First-principles data

Formula	Case	Method	Remark	Removal energy (at the easiest site found, with any ligands taken from the surface) [eV]
hydroxylated MgO(111) surface (13.1 bridging OH per nm²) after substitution of 13.1 OH per nm² with Cl	removal of one surface atom as MgCl2(g), 0.92 nm² cell	r2SCAN+rVV10	not checked against measurements; a rebuilt layer, which a real surface needn't reach; an upper bound	3.03
HF/SiO2(0001) (α-quartz, 4.9 molecules nm⁻² adsorbed on the clean siloxane-bridged surface)	removal of one surface atom as H2O(g), 1.44 nm² cell	r2SCAN+rVV10	not checked against measurements; a rebuilt layer, which a real surface needn't reach; an upper bound	1.37